Computed values

Task: estimate the DFT-r2SCAN result for a Si dangling bond (backed by two Si and one O) with added H near the interface of SiO2 on Si0.75Ge0.25(001) strained to Si (0.8 Å into the Si0.75Ge0.25 from interface 2) (remark: one site in one model; a lower structure may be missing; the same calculation in HSE06 missed its lab check).
Answer: H dissociation energy to an interstitial site 8.3 Å into Si0.75Ge0.25, EF at EV of Si0.75Ge0.25 (positive if bound) 2.25 eV, Eb (positive = bound) vs. H_i at 8.3 Å depth in Si0.75Ge0.25, EF = (EV + EC)/2 of Si0.75Ge0.25 2.52 eV and binding energy of H (positive for bound) referenced to the H interstitial 8.3 Å deep in Si0.75Ge0.25, EF at the conduction-band minimum of Si0.75Ge0.25 2.24 eV